DFT results

| Crystal | Space group | Theory | Remark | Energy relative to the Pmmn order [meV/atom] |
|---|---|---|---|---|
| Nb3CN2 | Immm | r2SCAN meta-GGA | doubtful: it includes the strain energy of another functional's geometry | -19.59 |
| Ni-Fe compound NiFe | Pmmm | MACE-MPA-0 (machine-learned potential) | - | -48.21 |
| hafnium niobium carbide HfNbC2 | Fmmm | r2SCAN meta-GGA | doubtful: it includes the strain energy of another functional's geometry | -2.694 |
| ordered Hf0.5Zr0.5O2 | P-4m2 | DFT-LDA | - | 0.118 |